DFT results

RPBE run on individual Pt atom on the (0001) surface of Co finished: nearest-neighbour distance to Co at the preferred adsorption site = 2.43 Å, vertical adatom height in the most favourable adsorption site, referenced to the clean surface's outermost atom = 1.94 Å, Bader charge at the most stable site = -0.50 e, magnitude of the adatom's Hirshfeld magnetic moment (spin only) at the lowest-energy site = 0.60 Bohr magnetons, energy cost of moving from the fcc to the hcp hollow = -0.127 eV